DFT results

c-indium(III) oxide, oxygen divacancy (Vac_O–Vac_O), charge +2, atom: In with 4 O at 2.22 to 2.29 Å, 2.0 Å from the defect by DFT-r2SCAN (remark: the vacancy's electrons may be shared out unevenly) => ground-state partial charge on indium from Bader analysis 0.94 e, shift in the QTAIM atomic charge of In from its value in the defect-free crystal -0.99 e
hexagonal zinc oxide [P63mc, no. 186], In replacing Zn at the I2 fault, (0001) plane,, in the q = +1 charge state by DFT-r2SCAN => Bader charge of In at the site nearest the fault plane 1.82 e, shortest interatomic distance from In at the site adjacent to the fault plane (closest site) 2.059 angstrom, QTAIM charge of In at a site remote from the fault 1.84 e, dNN(In) far from the fault 2.056 angstrom
Mo [Im-3m], In on Mo's site at the coherent twin boundary on (112) by DFT-r2SCAN => Bader charge of In at the site nearest the fault plane -0.09 e, shortest interatomic distance from In at the site adjacent to the fault plane (closest site) 2.806 angstrom, QTAIM charge of In at a site remote from the fault -0.07 e, dNN(In) far from the fault 2.806 angstrom, relaxation volume Ω_rel in the bulk-like region distant from the fault 4.0 Å^3
CuAu-I ordered In0.5Ga0.5As, copper on the gallium site (Cu_Ga), In and Ga in alternate (001) planes (the real alloy is mostly random), charge -2, atom: In with 4 As at 2.59 to 2.65 Å, 4.1 Å from the defect by DFT-r2SCAN => ground-state partial charge on indium from Bader analysis 0.69 e, shift in the QTAIM atomic charge of In from its value in the defect-free crystal -0.02 e
amorphous Si3N4 with 4.3 NH2 and 4.3 NH per nm², In atom (in C2H6In; bonded to 2 C, and to 2 N of the surface) of reacted InMe3 (split into C2H6In (on N) and CH3 (on Si)), coverage 0.86 per nm² by r2SCAN on r2SCAN+rVV10 geometries (remark: one small patch, and a learned potential made the glass; the surface is metastable, as it has a lower form; other products may be lower) => Bader effective charge of indium in the ground state 1.36 e, q_Bader(In) with the core hole (hole charge included) 1.73 e, Bader electron gain ΔN of the adsorbate in response to core ionization (overestimates the transferred charge) 0.28
zinc-blende indium phosphide, vacancy–hydrogen complex (Vac_P–H_i), charge +2, atom: In with 1 H at 1.86 Å and 3 P at 2.56 Å, 1.9 Å from the defect by DFT-r2SCAN => ground-state partial charge on indium from Bader analysis 0.84 e, shift in the QTAIM atomic charge of In from its value in the defect-free crystal 0.02 e
InGaZnO4 [P2/m], Li on Zn's site next to interstitial H, Ga and Zn ordered in rows, charge 0 by DFT-r2SCAN => Bader charge of one In atom 3.2 Å from the defect center 1.92 e, Bader charge of one Ga atom 3.3 Å from the defect center 1.90 e, Bader charge of one O atom 3.3 Å from the defect center -1.31 e, Bader charge of one O atom 3.4 Å from the defect center -1.28 e, Bader charge of one Ga atom 3.5 Å from the defect center 1.93 e, Bader charge of one Zn atom 3.6 Å from the defect center 1.33 e
cubic silicon [Fd-3m, no. 227], (111) cleavage through a layer of substitutional In on Si sites, Γ_In = 1.95 nm⁻² (1 per 4 primitive 2D cells), cell charge q = 0, cleavage between atomic planes spaced by 2.36 Å, pre-cleavage state with In in the host by DFT-r2SCAN => In Bader charge 0.24 e, minimum In-Si distance 2.509 angstrom, length increase ΔL perpendicular to the sheet 0.16 angstrom
added In atom in a-Al2O3, charge state +3, averaged over the lowest-energy site in each cell by DFT-r2SCAN (remark: a learned potential made the glass) => q_Bader(In) 1.96 e, net magnetic moment (spin) 0 μ_B